ordered Mg0.4Zn0.6S0.4Te0.6 (Imm2, orthorhombic); GW (G0W0 from HSE06); computed electronic band gap: 2.52 eV
Mo1 N4 Ru2 Ti1 (P3m1, trigonal); GGA-PBEsol (remark: without LO-TO splitting); highest-frequency Γ mode without LO–TO splitting: 631 cm-1